{"formula": "metathesis reaction Ta(CH3)2F3 + Al(CH3)3 → Ta(CH3)3F2 + Al(CH3)2F in the gas phase", "xc": "collision-limit rate theory on CCSD(T)//ωB97X-D3(BJ)", "remark": "not checked against measurements; no saddle was found, and the real rate may be far lower", "log10 of an upper bound on the rate constant in cm³ molecule⁻¹ s⁻¹ (100 °C, high-pressure limit)": -9.5, "log10 of an upper bound on the rate constant in cm³ molecule⁻¹ s⁻¹ (200 °C, high-pressure limit)": -9.5, "log10 of an upper bound on the rate constant in cm³ molecule⁻¹ s⁻¹ (300 °C, high-pressure limit)": -9.4, "log10 of an upper bound on the rate constant in cm³ molecule⁻¹ s⁻¹ (400 °C, high-pressure limit)": -9.4}